{"formula": "Cu2CdSnTe2Se2", "sg": "C2", "case": "temperature: 300", "xc": "Boltzmann equation in r2SCAN", "mean relative phonon linewidth at 300 K (BTE, r2SCAN) [%]": 2.75, "relative coherence contribution to the lattice thermal conductivity at 300 K (BTE, r2SCAN) [%]": 2.14}
{"formula": "Pb2Te3", "sg": "C2/c", "xc": "Boltzmann equation in r2SCAN+rVV10", "mean relative phonon linewidth at 300 K (BTE, r2SCAN) [%]": 11.04}
{"formula": "TlIn5S6", "sg": "P21/m", "xc": "Boltzmann equation in r2SCAN", "mean relative phonon linewidth at 300 K (BTE, r2SCAN) [%]": 10.60}
{"formula": "AlNaSe2", "sg": "I4/mcm", "xc": "Boltzmann equation in r2SCAN", "mean relative phonon linewidth at 300 K (BTE, r2SCAN) [%]": 10.59}